First-principles data

[AM05] (001) K2NiF4-type Sr2VO4 surface, film thickness 12.6 Å: magnetic moment = 0.11 μB/atom
[r2SCAN] TiAgZn3P4 (space group P-43m), neutral Ti vacancy, 36-atom cell, from the pure elements: formation energy = 5.08 eV
[PBE] orthorhombic CaIrS3 (space group #63): volume = 18.9 Å³/atom
[LDA] Ga2AlSb3 (space group P3m1): volume = 28.1 Å³/atom
[PBEsol] ZrWTi2C4 (space group R-3m), (11-20) surface, 6.2 Å film: work function = 3.70 eV
[PBEsol] Ga3Al2As5 (space group Cm), (010) surface, 8.1 Å film: surface energy = 0.72 J/m2
[MACE-MPA-0 (machine-learned potential)] TiNiGe (space group Pnma), neutral Ni vacancy, 24-atom cell, from the pure elements: formation energy = 1.47 eV
[PBE] monoclinic Y2Lu2SO5 (space group #5): formation energy = -3.20 eV/atom
[SevenNet-l3i5 (machine-learned potential)] orthorhombic W2MoSi6 (space group #21): lowest optical phonon at the zone centre (negative if imaginary) = 92.20 cm⁻¹
[LDA] GeSi7 (space group Pm), B substituting for Si (site 1 of 7), 1 in 28 (remark: doubtful: it includes the strain energy of another functional's geometry): substitution energy = 0.67 eV
[MACE-MPA-0 (machine-learned potential)] (010) orthorhombic In2GaPSb2 surface (space group #44), film thickness 6.7 Å: surface energy = 0.39 J/m2
[r2SCAN] (010) orthorhombic InGa2P3 surface (space group #44), film thickness 11.8 Å: theoretical band gap = 1.15 eV